Ag2 Cd1 S1 Si1 Te3 (001) [Cm, monoclinic] by r2SCAN+rVV10 (remark: may be polar) => surface energy 0.73 J/m²
B2 Pd13 [P-1, triclinic] by DFT (r2SCAN) => width of the hyperbolic range of photon energy 0.00 eV, chroma C* 3, lightness L* 82, redness a* 1, yellowness b* 3, least plasma energy over polarisations 4.12 eV
HfTi3N4 [Cmmm] by G0W0 from r2SCAN => lifetime of electrons at 2 eV by G0W0 2.7 fs, inelastic mean free path of electrons at 2 eV by G0W0 0.59 nm, inelastic mean free path of electrons at 5 eV by G0W0 0.3 nm, lifetime of holes at 2 eV by G0W0 4.2 fs, inelastic mean free path of holes at 2 eV by G0W0 3.4 nm
silicon(IV) sulfide [P42/nmc, tetragonal] by PBEsol, with HSE06's band energies => weighted hole mobility, the mobility times the density-of-states mass to the power 3/2 220 cm²/(V s), hole mobility in the basal plane, where the crystal is tetragonal, trigonal or hexagonal 25 cm²/(V s)